compound & symmetry & case & theory & AMSET input static dielectric constant ε_0 & effective polar phonon energy [meV] \\
\hline
orthorhombic Ga3CuP2Se2 & Fmm2, no. 42 & temperature: 600, bands: hse06, carriers: holes, doping: 19 & phonons at Γ and the response to a field (r2SCAN) & 12.6 & 31 \\
tetragonal Mg5Te4S & I-4, no. 82 & temperature: 900, bands: hse06, carriers: electrons, doping: 19 & phonons at Γ and the response to a field (r2SCAN+rVV10) & 7.2 & 39 \\
rhombohedral lithium nitrate & R-3c, no. 167 & - & phonons at Γ and the response to a field (r2SCAN+rVV10) & 6.4 & 60 \\
tetragonal AlMg2AgTe4 & I-42m, no. 121 & - & phonons at Γ and the response to a field (r2SCAN+rVV10) & 8.1 & 32 \\
RbIn5S8 & C2/m & - & phonons at Γ and the response to a field (r2SCAN+rVV10) & 21.8 & 21 \\
tetragonal SnHgK2Se4 & I-42m, no. 121 & - & phonons at Γ and the response to a field (r2SCAN+rVV10) & 10.5 & 18 \\
rhombohedral SnBi2Se4 & R-3m, no. 166 & - & phonons at Γ and the response to a field (r2SCAN+rVV10) & 103.0 & 20 \\
wurtzite-stannite copper zinc germanium sulfide & Pmn21, no. 31 & - & phonons at Γ and the response to a field (r2SCAN) & 9.8 & 36 \\
HgIn4P4S & I-4 & temperature: 900, bands: hse06, carriers: holes, doping: 19 & phonons at Γ and the response to a field (r2SCAN) & 14.7 & 31 \\
orthorhombic Mg4Te3S & Pmm2, no. 25 & - & phonons at Γ and the response to a field (r2SCAN+rVV10) & 7.2 & 39 \\
As2S5 & Fdd2 & - & phonons at Γ and the response to a field (r2SCAN+rVV10) & 7.7 & 19 \\
ScGe3Te6 & P-1 & temperature: 600, bands: hse06, carriers: holes, doping: 19 & phonons at Γ and the response to a field (r2SCAN+rVV10) & 14.6 & 16 \\
tetragonal Zn2HgMg2Se5 & I-4m2, no. 119 & - & phonons at Γ and the response to a field (r2SCAN+rVV10) & 10.6 & 17 \\
tetragonal Cu4GeO4 & P42/n, no. 86 & - & phonons at Γ and the response to a field (r2SCAN) & 10.3 & 38 \\
orthorhombic InSr3P3 & Pnma, no. 62 & - & phonons at Γ and the response to a field (r2SCAN+rVV10) & 15.9 & 30 \\
stannite copper zinc silicon sulfide & I-42m, no. 121 & - & phonons at Γ and the response to a field (r2SCAN) & 9.1 & 37 \\